half-Heusler ZrPdSn, at 600 kelvin by r2SCAN -> lattice contribution to the thermal conductivity 7.3 W/m-K, monoisotopic lattice thermal conductivity 7.6 W/m-K, lattice contribution to the thermal conductivity with 100 nm grains 5.0 W/m-K, lattice thermal diffusivity 3.8 mm²/s, volumetric heat capacity at constant volume 1.91 MJ/(m³ K), anharmonic phonon linewidth as a percentage of phonon frequency (weighted by heat capacity) 0.90
Y6PdBr10 in P-1, No. 2, at 300 kelvin by r2SCAN+rVV10 -> median MFP of heat-carrying phonons 28 nm, v_median of heat-carrying phonons 1.6 km/s, median lifetime of heat-carrying phonons 15 ps